{"compound": "tetragonal Ti₂Ga₃ (100) surface", "space_group": "No. 83", "system": "15.5 Å film", "method": "r2SCAN+SOC", "vacuum work function [eV]": 4.15}
{"compound": "orthorhombic Sc₂ZnN", "space_group": "No. 63", "method": "PBEsol", "minimum optical phonon frequency ω_min at the Γ point (imaginary modes negative) [1/cm]": 92.53}